DFT results

rVV10 run on tetragonal UIr2Si2 (I4/mmm) finished: net spin moment = 0.0 μ_B/atom
LDA (VWN) run on cubic Cr3Ge (Fm-3m) finished: net spin moment = 0.0 μ_B/atom
rev-vdW-DF2+SOC run on hexagonal Nb2VMn3 (P63/mmc), all spins aligned parallel (remark: doubtful) finished: net spin moment = 0.1 μ_B/atom
DFT (r2SCAN) run on rhombohedral Mg2Mn2S3Se (R-3m) (remark: not the ground state) finished: net spin moment = 1.2 μ_B/atom
DFT (LDA) run on tetragonal Co4Fe3Ni (P-4m2) (remark: doubtful) finished: net spin moment = 0.8 μ_B/atom
DFT (LDA) run on MnFe2B4 (Immm) finished: net spin moment = 0.3 μ_B/atom
MS-B86bl run on Mn2CoPt2Pd3 (Amm2) finished: net spin moment = 1.4 μ_B/atom
hybrid DFT (HSE06) run on Fe2PdB2 (P4/mbm) finished: net spin moment = 1.1 μ_B/atom